DFT results

Within HSE06 ΔSCF on r²SCAN+rVV10 geometries, a surface Zn atom (bonded to 4 O; 1.3 Å below the adsorbate-free surface's top heavy atom) beside intact adsorbed SiMe3(NMe2) on ZnO(0001) (wurtzite, hydroxylated, 5.6 bridging OH/nm²) (adsorbate coverage of 0.92 per nm²) (remark: its lab check passed, but had no case like this; the slab has an unscreened polarization field; the slab's own field lowers the top's lines by roughly 0.2 eV against the substrate's; a bond of the surface opens) is found to have a Zn 2p3/2 core-level shift with respect to the substrate line of 0.33 eV.